DFT results

Calculations on CaNi2O4 (No. 62) with PBEsol, harmonic yield a lowest optical phonon at Γ (negative if imaginary) by PBEsol of 104 cm⁻¹, a highest phonon at Γ without the LO shift by PBEsol of 576 cm⁻¹, a lowest phonon among the waves that double the cell (negative if imaginary) by PBEsol of 60 cm⁻¹, a most imaginary phonon (negative, or 0 if there is none) by PBEsol of 0 cm⁻¹, a top of the phonon spectrum by PBEsol of 576 cm⁻¹ and a mean phonon frequency by PBEsol of 340 cm⁻¹.
Calculations on the (010) surface of Sr3Ru2O7 (Ccce) with DFT (r2SCAN) yield a surface energy of 0.7 J/m².
Calculations on Cl2Se2Zn3 (No. 115) with G0W0@r2SCAN (with r2SCAN's spin-orbit coupling added) yield a calculated least direct gap by G0W0 with spin-orbit coupling of 3.75 eV and a calculated excess of the least direct gap over the band gap by G0W0 with spin-orbit coupling of 0.00 eV.
Calculations on AcCdOP (No. 129) (temperature: 300) with DFT (r2SCAN) yield a lattice thermal conductivity along c at 300 K by the Boltzmann equation in r2SCAN of 2.65 W/(m K).
Calculations on Ru2ScSi2 (No. 139) with DFT (r2SCAN) yield a highest vibration at Γ, without the longitudinal shift of 463 cm⁻¹, a lowest optical vibration of 137 cm⁻¹ and a frequency of Sc in step with its own copies of 133 cm⁻¹.
Calculations on F5Fe3O (No. 65) with r2SCAN+U yield a density of 4.37 g/cm³ and an energy above competing phases of 21 meV/atom.
With r2SCAN+U, we obtain for Mg15NiO16 (No. 123) an energy above competing phases of 0 meV/atom.
With DFT (PBEsol), we obtain for LiSiY (No. 194) a density of 3.61 g/cm³, an energy above competing phases of 72 meV/atom and a states at Fermi level of 0.31 per eV per atom.
Calculations on In2PSb (No. 122) with r2SCAN+rVV10 yield a formation energy of -0.3 eV per atom.
Calculations on Si8SrTh3 (No. 191) with DFT (r2SCAN) yield a formation energy of -0.5 eV per atom.
Calculations on Cu7Na14O28Sn2Ti5 (No. 12) with r2SCAN+U (remark: the magnetic order is undecided) yield a magnetic moment of 0.1 μB per atom.
With r2SCAN+rVV10, we obtain for AcO6Ta2 (No. 123) a shear modulus of 70 GPa and a Young's modulus of 189 GPa.